crystal & symmetry & method & result & lab value \\
\hline
TaB & Cmcm, no. 63 & GGA-PBEsol & density 14.34 g/cm³; energy above competing phases -65 meV/atom; states at Fermi level 0.22 per eV per atom & density 14 g/cm³ (ceramic, bulk density) \\
CsCa23Zr3TaO32 & Fmm2, no. 42 & r²SCAN0 & density 3.81 g/cm³; energy above competing phases 57 meV/atom & - \\
Ca15PdO16 & P42/mmc, no. 131 & r²SCAN0 & density 4.01 g/cm³; energy above competing phases 500 meV/atom & - \\
WZn3As4 & I-42m & r²SCAN+rVV10 & density 6.29 g/cm³; cohesive energy 3.16 eV/atom; states at Fermi level 0.133 per eV per atom & - \\